## talc-1A (Mg3Si4O10(OH)2), evaluated at temperature T = 300 K
r2SCAN+rVV10 results
median lifetime (heat carriers along the worst direction): 28 ps

## NiIr2Pt in Pmm2
r2SCAN meta-GGA results
field gradient's asymmetry (Ni): 0.11
field gradient Vzz (Pt): 2.83 ×10²¹ V/m²
field gradient's asymmetry (Pt): 0.89

## KYCu2O4 in P4/mmm
r2SCAN meta-GGA results
Neel temperature: 214 K
slowest magnon speed: 17 km/s

## K2Ag2Au in Immm
r2SCAN meta-GGA results
field gradient Vzz (Au): -27.0 ×10²¹ V/m²
field gradient's asymmetry (Au): 0.50
quadrupole coupling size (Au): 357 MHz
highest NQR line (Au): 186 MHz

## Ti3Fe2Zn3 in P-62m
r2SCAN+SOC results
orbital moments (spins along c, Ti): -0.019 μB
orbital moments (spins along c, Fe): 0.036 μB
orbital moments (spins along a, Ti): -0.016 μB

## NiPS in Pmn21
r2SCAN+SOC results
orbital moments (spins along c, Ni): 0.030 μB
orbital moments (spins along a, Ni): 0.029 μB

## WRh6Pt2 in C2/m
r2SCAN meta-GGA results
field gradient Vzz (W): 2.26 ×10²¹ V/m²
field gradient Vzz (Pt): -2.43 ×10²¹ V/m²
field gradient's asymmetry (Pt): 0.21

## polar orthorhombic HfO2 in Pca21, Ti-on-Hf substitution (Ti_Hf), Δμ at the growth limit of lowest defect ΔHf
r2SCAN with HSE06 band edges results
formation energy with Fermi level at valence band top (charge +2): -1.01 eV
formation energy with Fermi level at valence band top (charge 0): 0.56 eV
formation energy with Fermi level at valence band top (charge -1): 4.58 eV
formation energy with Fermi level at valence band top (charge -2): 9.65 eV

## MoTeO6 in R-3, Te on Mo's site, in equilibrium with the phases into which the crystal would decompose
r2SCAN with HSE06 band edges results
remark: further charges may be stable; Its formation energy is below zero at every Fermi level, so either the crystal takes up this defect in bulk, or a competing phase that would limit it isn't listed
formation energy with Fermi level in mid gap: -0.45 eV

## GaGeSe in R-3m
r2SCAN+SOC results
remark: The undoped crystal's own electrons and holes change the coefficient by 10 μV/K or more up to 10¹⁸ per cm³ at 900 K, and the second set's often at heavier doping and lower temperature too. Those values hang on the gap, and on giving electrons and holes the same relaxation time. r2SCAN usually makes a gap too narrow. HSE06 gives these bands a gap of 0.98 eV
undoped carriers of each sign (300 K): 1.2e+13 per cm³

## ordered Hf0.5Ti1.5Fe in P4/mmm
r2SCAN+SOC results
magnetic anisotropy constant: -0.90 MJ/m³
magnetic anisotropy energy: -0.26 meV per magnetic atom

## La2YRhO6 in P21/c, Ho-on-La substitution (Ho_La), Δμ at the growth limit of lowest defect ΔHf
r2SCAN with HSE06 band edges results
formation energy with Fermi level in mid gap: 0.70 eV

## Zr3PdPt2Zn2Al in Amm2
r2SCAN meta-GGA results
field gradient Vzz (Pt): 38.7 ×10²¹ V/m²
field gradient's asymmetry (Pt): 0.10

## cubic PbSe(110)/orthorhombic BaNb2O6(010)
r2SCAN+rVV10 with HSE06 band edges results
remark: this method missed its lab check
conduction offset (film less substrate): -0.85 eV

## Pa-3 MgSe2(100) on I4/mmm Bi2O2Se(101)
r2SCAN+rVV10 with HSE06 band edges results
conduction offset (film less substrate): 0.71 eV

## LaTe3 in Cmcm, conduction electrons
HSE06+SOC results
Seebeck coefficient at 900 K (doping 1e+18 per cm³): -1 μV/K
Seebeck coefficient at 900 K (doping 1e+19 per cm³): -1 μV/K